Simulation summary

Within r2SCAN+rVV10 on r2SCAN geometries, cleavage along a (100) plane doped with Al at Cu sites in Cu [Fm-3m, No. 225] (Al coverage 3.92 atoms nm⁻² or 1 per 4 primitive 1×1 cells, no net cell charge, cleavage through a 1.79 Å interlayer gap) (remark: the same calculation in r2SCAN missed its lab check) is found to have a change in relaxed work of separation per Al atom (bulk-to-surface segregation energy, negative if embrittling) of -0.17 eV and a change in relaxed work of separation ΔW_sep/W_sep,0 relative to the pure crystal of -2.6 %.